| Compound | Case | Theory | Remark | Result |
|---|---|---|---|---|
| gaseous Zr(MeCp)(OMe) | name: methoxo(methylcyclopentadienyl)zirconium | ωB97M-V//ωB97X-D3(BJ) | - | multiplicity of the most stable spin state 3 |
| HF-adsorbed fluorinated w-ZnO(10-10) (rearranged, with surface F, 0.7 HF/nm²) | 1.34 nm² cell | rev-vdW-DF2//r2SCAN+rVV10 | a rebuilt layer, which a real surface needn't reach | E_vac(modified) − E_vac(unmodified), each relative to the potential deep in the slab -0.33 eV |
| organosilicate glass (SiCOH) with one methyl group to three Si (modelled as Si30C10O55H30) | one Xe atom, at one cell's lowest site, centred 3.11 Å from the nearest atom of the undisturbed glass, closest contact Xe to H 3.24 Å | rev-vdW-DF2 on r2SCAN+rVV10 geometries | not checked against measurements; the glass is a bond-switching model | incorporation energy relative to the isolated gas species (negative if bound) -0.41 eV |
| α-cristobalite SiO2(101) surface with 4.9 single silanol groups per nm² | band of the bend of OH bonded to Si (the higher in wavenumber of 2 such; one mode per cell) at the reacting site after the step O-HfCl3* + N2H4 → O-HfCl2(NHNH2)* + HCl (earlier: HfCl4 binds at O-H and loses Cl as HCl), 1.6 nm² cell | r2SCAN+rVV10 | such values missed their lab check in r2SCAN+rVV10; the product may have lower forms | vibrational frequency in the harmonic approximation 1090 cm-1; harmonic vibrational frequency upon H-to-D isotopic substitution 816 cm-1 |
| interstitial In in a-Si:H with 10 at.% H | charge +2, Fermi level at mid-gap, mean over cells' lowest sites | PBEsol on r2SCAN geometries | not checked against measurements; a learned potential made the glass; charge or spin leaves the guest in some cells; the glass settled further in some cells | insertion energy relative to bulk In 0.92 eV; incorporation energy relative to an isolated In atom -1.80 eV |
| GaF3(01-12) at its fivefold site | ligand transfer F* + SiCl2(CH3)2 → Cl* + SiFCl(CH3)2, which hands Cl to a top Ga atom (originally bonded to 5 F), 2.01 nm² cell | r2SCAN+rVV10 | this method missed its lab check on barriers | intrinsic barrier from the adsorbed state 0.45 eV; transition state energy with respect to the separated reactants -0.66 eV; reverse activation barrier relative to the adsorbed products 1.00 eV |
| gaseous Co(SiCl3)(CO)2 | name: dicarbonyl(trichlorosilyl)cobalt | ωB97M-V//ωB97X-D3(BJ) | not checked against measurements; a ground state's spin is unsure; spin-contaminated | vertical ionization potential 8.28 eV; EA_vert 1.54 eV |
| MoO2Cl adsorbed on Mo(321) | - | rev-vdW-DF2 | this method missed its lab check | ΔE_ads (negative for stable adsorption) -6.69 eV; E_form using solid Mo and HCl, H2O and H2 gases as references -4.92 eV |